RhAs (space group Pnma, orthorhombic), r2SCAN-relaxed structure, b < a < c by r2SCAN+SOC -> ballistic conductance per unit area across the (111) plane 0.351 ×10¹⁵ S/m²
dissociation of adsorbed SiO into adsorbed O and Si on Si-terminated tetragonal WSi$_2$(112) by rev-vdW-DF2 -> O-Si bond length in the transition state (breaking bond) 2.49 Å, ν$_{imag}$ of the transition state (magnitude, slab frozen) 38 cm-1, q$_{Bader}$(ads) at the TS -1.21 e, zero-point vibrational energy correction to the forward reaction barrier -0.02 eV
CH$_2$C(CH)OH* → CH$_2$C(CH)O* + H* on Cu(111) by rev-vdW-DF2 (remark: this method missed its lab check) -> barrier height from the adsorbed reactant to the transition state 1.29 eV
non-crystalline RuO$_2$ skin on Ru(0001) carrying 3.8 OH groups per nm² (native oxide of ruthenium, modelled), inhibitor layer of acetylacetone (enol) (bound by Hacac + OH* → C5H7O2* + H2O), supercell area 1.57 nm², surface density 0.6 molecules per nm² by r2SCAN+rVV10 (remark: one patch of a glass that a learned potential made; sensitive to the site) -> mean O–Ru bond distance between adsorbate and surface 2.12 Å, mean q$_B$ of the largest adsorbed fragment of each molecule -0.45 e, change in the cell's dipole moment from the uninhibited surface (positive if its positive end points outward) 0.72 e Å